Calculated properties

ZnGa$_4$Bi (C2/m, monoclinic); r²SCAN; ratio of absorption cross-section to particle volume for a small sphere suspended in water at wavelengths of 400 to 700 nm 7.2 μm²/μm³; ratio of absorption cross-section to particle volume for a small sphere suspended in water at wavelengths of 700 to 1350 nm 2.4 μm²/μm³
Ni3Rh2Ga8 (Cmmm); r²SCAN; ratio of absorption cross-section to particle volume for a small sphere suspended in water at wavelengths of 400 to 700 nm 22 μm²/μm³; ratio of absorption cross-section to particle volume for a small sphere suspended in water at wavelengths of 700 to 1350 nm 4.0 μm²/μm³
CaPtAs (I4$_1$md, tetragonal); r²SCAN; ratio of absorption cross-section to particle volume for a small sphere suspended in water at wavelengths of 400 to 700 nm 19 μm²/μm³; ratio of absorption cross-section to particle volume for a small sphere suspended in water at wavelengths of 700 to 1350 nm 11 μm²/μm³
Li4Cu2GaGe (P-4m2); r²SCAN; ratio of absorption cross-section to particle volume for a small sphere suspended in water at wavelengths of 400 to 700 nm 47 μm²/μm³; ratio of absorption cross-section to particle volume for a small sphere suspended in water at wavelengths of 700 to 1350 nm 1.7 μm²/μm³
Rh3AuGa2 (P4/mmm); r²SCAN; ratio of absorption cross-section to particle volume for a small sphere suspended in water at wavelengths of 400 to 700 nm 17 μm²/μm³; ratio of absorption cross-section to particle volume for a small sphere suspended in water at wavelengths of 700 to 1350 nm 5.6 μm²/μm³
TiMn2AlC2 (P63/mmc); r²SCAN; ratio of absorption cross-section to particle volume for a small sphere suspended in water at wavelengths of 400 to 700 nm 11 μm²/μm³; ratio of absorption cross-section to particle volume for a small sphere suspended in water at wavelengths of 700 to 1350 nm 4.0 μm²/μm³
ζ-V$_4$C$_3$; r²SCAN; ratio of absorption cross-section to particle volume for a small sphere suspended in water at wavelengths of 400 to 700 nm 12 μm²/μm³; ratio of absorption cross-section to particle volume for a small sphere suspended in water at wavelengths of 700 to 1350 nm 3.3 μm²/μm³
Pt$_2$AuZn$_8$ (Immm, orthorhombic); r²SCAN; ratio of absorption cross-section to particle volume for a small sphere suspended in water at wavelengths of 400 to 700 nm 20 μm²/μm³; ratio of absorption cross-section to particle volume for a small sphere suspended in water at wavelengths of 700 to 1350 nm 2.4 μm²/μm³
Sc$_4$Ni$_2$CuAg (R$\bar{3}$m, rhombohedral); r²SCAN; ratio of absorption cross-section to particle volume for a small sphere suspended in water at wavelengths of 400 to 700 nm 22 μm²/μm³; ratio of absorption cross-section to particle volume for a small sphere suspended in water at wavelengths of 700 to 1350 nm 11 μm²/μm³
La$_2$Au$_3$InGe$_4$ (P$\bar{4}$m2, tetragonal); r²SCAN; ratio of absorption cross-section to particle volume for a small sphere suspended in water at wavelengths of 400 to 700 nm 14 μm²/μm³; ratio of absorption cross-section to particle volume for a small sphere suspended in water at wavelengths of 700 to 1350 nm 5.1 μm²/μm³
Pd$_2$MnIn (P4/mmm, tetragonal); r²SCAN; ratio of absorption cross-section to particle volume for a small sphere suspended in water at wavelengths of 400 to 700 nm 23 μm²/μm³; ratio of absorption cross-section to particle volume for a small sphere suspended in water at wavelengths of 700 to 1350 nm 6.5 μm²/μm³
BaMg11Au (C2/m); r²SCAN; ratio of absorption cross-section to particle volume for a small sphere suspended in water at wavelengths of 400 to 700 nm 12 μm²/μm³; ratio of absorption cross-section to particle volume for a small sphere suspended in water at wavelengths of 700 to 1350 nm 2.7 μm²/μm³
V$_6$BC$_3$ (P2$_1$/m, monoclinic); r²SCAN; ratio of absorption cross-section to particle volume for a small sphere suspended in water at wavelengths of 400 to 700 nm 12 μm²/μm³; ratio of absorption cross-section to particle volume for a small sphere suspended in water at wavelengths of 700 to 1350 nm 4.0 μm²/μm³
HfTi$_2$NiIr$_2$Al$_3$ (Amm2, orthorhombic); r²SCAN; ratio of absorption cross-section to particle volume for a small sphere suspended in water at wavelengths of 400 to 700 nm 11 μm²/μm³; ratio of absorption cross-section to particle volume for a small sphere suspended in water at wavelengths of 700 to 1350 nm 2.9 μm²/μm³
TaRh2Pt4 (C2/m); r²SCAN; ratio of absorption cross-section to particle volume for a small sphere suspended in water at wavelengths of 400 to 700 nm 10 μm²/μm³; ratio of absorption cross-section to particle volume for a small sphere suspended in water at wavelengths of 700 to 1350 nm 2.5 μm²/μm³
Ni$_2$MnSi (Fm$\bar{3}$m, cubic); r²SCAN; ratio of absorption cross-section to particle volume for a small sphere suspended in water at wavelengths of 400 to 700 nm 17 μm²/μm³; ratio of absorption cross-section to particle volume for a small sphere suspended in water at wavelengths of 700 to 1350 nm 11 μm²/μm³